Computed values

| Crystal | Case | Method | Remark | H − H(separated reactants) at 298 K [kJ/mol] |
|---|---|---|---|---|
| reactant-complex minimum on the gas-phase potential energy surface for the protolysis TaCl5 + CH3C(O)OH → Ta(CH3C(O)O)Cl4 + HCl | spin multiplicity 1 | ωB97M-V//ωB97X-D3(BJ) | not checked against measurements | -101.0 |
| reactant complex of the gas-phase oxidative addition Ru(cod)(CO)2 + HCl → RuH(cod)Cl(CO)2 | singlet; cod: 1,5-cyclooctadiene | ωB97M-V//ωB97X-D3(BJ) | not checked against measurements | -31.3 |